Calculated properties

| Crystal | Space group | System | Functional | Remark | Average electron effective mass [m_0] |
|---|---|---|---|---|---|
| F1 I1 Rb1 | I4/mmm | - | TM | - | 0.75 |
| ordered Hg0.125Cd0.875S0.75Se0.25 | P3m1 | - | PBEsol+D3(BJ) | - | 0.09 |
| Cs1 F6 K1 Te1 | P312 | - | PBEsol+D3(BJ) | - | 1.97 |
| Br4 Fr3 K1 | Cmmm | uniaxially strained by -3% along [010] | HSE06 hybrid DFT | - | 0.35 |
| NaAl2S3I | Cm | - | DFT-LDA | - | 0.35 |
| ordered GaTe0.25Se0.75 | Cm | - | vdW-DF-C09 | doubtful: the differences between the cells may be largely numerical noise or rounding | 0.13 |
| GeH3Cl | Cmc21 | +2% biaxial strain in the (001) plane | HSE06+D3 | - | 0.59 |
| Au1 Cl4 K5 | C2/m | - | revTPSS | - | 0.85 |
| YAlO3 | Pnma | +2% biaxial strain in the (100) plane | LAK | - | 1.80 |
| F5 Nb1 | P4/n | at 6 gigapascals | LAK | - | 2.50 |
| Ca3 Ga3 O14 Sb1 Si2 | P321 | +3% isotropic strain within the (0001) plane | HSE06 hybrid DFT | - | 0.43 |
| rock-salt NaCl | Fm-3m | +2.25% biaxial strain in the (110) plane, other dimensions held | DFT (PBEsol) | - | 0.39 |
| S | Cmcm | - | vdW-DF2 | - | 0.36 |
| Ca3 O14 Sc3 Si2 Ta1 | P321 | - | DFT (PBEsol) | doubtful | 4.63 |
| Cu3 Lu3 S5 Se1 | P31m | +1.5% [1-100]/[11-20] shear strain | r²SCAN+D4 | doubtful | 0.70 |
| C6H6N4O2 | P-1 | -2% isotropic strain within the (100) plane | HISS | doubtful | 2.87 |